Simulation summary

## CaPtAs (I41md)
r²SCAN results
volume: 21 Å³ per atom

## orthorhombic UNi2B2 (Pmma, #51)
r²SCAN results
net magnetic moment: 0.0 μB per atom

## trigonal lithium gallate (P3221, #154)
r²SCAN results
density: 4.34 g/cm³
cohesive energy: 4.64 eV/atom
observed: LiGaO2 (orthorhombic, class 2mm, Pna21): density 4.19 g/cm³

## cubic Li2CuSb (F-43m, #216)
r²SCAN results
net magnetic moment: 0.0 μB per atom

## SrCo(TeO3)2 (P21)
r²SCAN+U results
density: 5.49 g/cm³

## elpasolite Rb2KGaF6 (Fm-3m, #225)
HSE06 results
volume: 17 Å³ per atom

## tetragonal Ti2TaTc (P4mm, #99)
r²SCAN+rVV10 results
largest atomic moment: 0.51 μB
magnetisation: 0.25 T
size of the spin polarisation at Fermi level: 24 %
lead of parallel spins over the best other order: 6.4 meV per magnetic atom

## hexagonal CrTiS2 (P63/mmc, #194)
r²SCAN results
formation energy: -1.2 eV per atom

## hexagonal Na6CaSeS3 (P63mc, #186)
r²SCAN results
formation energy: -1.4 eV per atom

## tetragonal RbCuSe (P4/nmm, #129)
r²SCAN results
net magnetic moment: 0.0 μB per atom

## Rb2MnO3 (Cmcm)
r²SCAN+U results
volume: 17 Å³ per atom

## rhombohedral barium hexafluoropalladate (R-3, #148)
r²SCAN results
density: 5.28 g/cm³
cohesive energy: 4.05 eV/atom